According to r²SCAN on r²SCAN+rVV10 geometries, a Pca2_1 ZrO2 (111) slab in vacuum (5 cation layers) (polar axis c, 1×2 cell, with 1 × (OH⁻ added on the positive face and H⁺ added on the negative face) per 92 Å² cell) (remark: not checked against measurements) has an energy of the parent bulk crystal relative to the bulk monoclinic (P21/c) phase of 50.0 meV per cation.
According to r²SCAN+rVV10 + spin-orbit coupling, Au adatom on a freestanding GaTe monolayer (remark: the same atoms are lower as another defect; such values missed their lab check) has a donor level (+/0) above E_v of 0.45 eV, a donor level (+/0) below E_c of 1.26 eV, a vacuum-referenced (+1/0) charge transition level of -4.96 eV, an acceptor level (0/-) above E_v of 1.67 eV, an acceptor level (0/-) below E_c of 0.04 eV and a vacuum-referenced (0/-1) charge transition level of -3.74 eV.
According to CCSD(T)//ωB97X-D3(BJ), bond scission in a free CrO2(NH2)2 molecule to form CrO2(NH2) and NH2 (remark: not checked against measurements; some of this molecule's thresholds have a large triples correction; a structure keeps a stray imaginary mode; spin-contaminated) has an energy required to break the bond at T = 0 K of 3.00 eV.
At the rev-vdW-DF2 level, CuCl* on Al-terminated θ-CuAl2(001) with 8.2 Cl* per nm² already present (1.46 nm² cell) (remark: this method missed its lab check on clean surfaces; the surface itself rearranges; an adsorbed state may be short-lived; it may split as it lands) shows a binding energy to the surface (negative if bound) of -1.84 eV and a ΔΔE_ads vs. clean surface (positive = weaker binding) of 1.49 eV.
At the LDA level, wurtzite GaN alloyed with La at 8.33% of the cation sites ((0001) film at +1% biaxial strain, one quasi-random Ga44La4N48 cell, lowest unconstrained path found for polarization reversal in 48 formula units) (remark: not checked against measurements) shows an energy barrier for polarization reversal of 86.4 meV per formula unit.
According to PBEsol + Boltzmann transport with a constant mean free path, CaNi4Sn2 [I4/mcm, no. 140] (r2SCAN structure) (remark: not checked against measurements) has a transverse ordinary magnetoresistance Δρ/ρ_0 (three-axis mean, B × mean free path = 100 T·nm) of 3.4 %, a transverse ordinary magnetoresistance Δρ/ρ_0 (three-axis mean, B × mean free path = 1000 T·nm) of 58 %, an orbital Δρ_∥/ρ_0 averaged over three axes at Bℓ = 100 T·nm of 1.6 % and an orbital Δρ_∥/ρ_0 averaged over three axes at Bℓ = 1000 T·nm of 26 %.
At the r²SCAN+rVV10 level, pseudomorphic Pb on Nb(100) (remark: this method missed its lab check on wetting) shows a ΔE_f (ML 1) per atom vs. unstrained bulk metal, negative for wetting of -1.13 eV, a per-atom energy of added monolayer 2 with the unstrained bulk metal as zero of -0.03 eV, a per-atom energy of added monolayer 3 with the unstrained bulk metal as zero of 0.09 eV, a surface energy change Δγ at 1 ML, with the film metal referenced to its bulk of -1.68 J/m², a monolayer binding energy per adatom, relative to atoms in vacuum, for the first ML (> 0 if bound) of 4.24 eV and a subsurface burial energy of the first monolayer, per atom (negative if burial is favored) of 2.39 eV.
At the ωB97M-V//ωB97X-D3(BJ) level, gaseous Si(iPr)Cl2 (name: dichloro(isopropyl)silicon) shows an EA_adiab of 2.34 eV.
At the HSE06 ΔSCF on r²SCAN geometries level, an O atom (neighbours Ga at 1.86 Å (which has 4 O), Zn at 1.99 Å (4 O), In at 2.17 Å (4 O), Zn at 2.21 Å (5 O); 3.74 Å from the defect) at an O vacancy (charge 0; the missing O was bonded to 2 In and 2 Zn; nearest metals Zn at 1.7 Å, In at 1.8 Å, In at 2.5 Å, Zn at 2.6 Å and Zn at 3.5 Å) in amorphous InGaZnO_x (In/Ga/Zn molar ratio 1/1/2) (remark: not checked against measurements; a learned potential made the glass) shows an O 1s XPS binding energy shift vs. the mean over O atoms in the defect-free film of -0.34 eV.
According to optB88-vdW//rev-vdW-DF2, the surface reaction CH(ads) + O(ads) → OH(ads) + C(ads) on Cu(111) (remark: not checked against measurements) has an energy of reaction with all species adsorbed separately of 0.72 eV.
According to ωB97M-V without VV10//ωB97X-D3(BJ), gaseous [AlMe2(OiPr)]2 (name: isopropoxodimethylaluminium dimer) (remark: not checked against measurements) has an isotropic static electronic polarizability of 26.3 Å^3.
At the DD-PBE0 on HSE06 geometries level, vanadium incorporated on the silicon sublattice in low quartz (O2Si) (charge -1, spin 1, about C2 symmetry, nucleus: V with 4 O at 1.86 Å, part of the defect and with the most spin) shows a net spin within the atom's Voronoi cell of 1.834 electrons.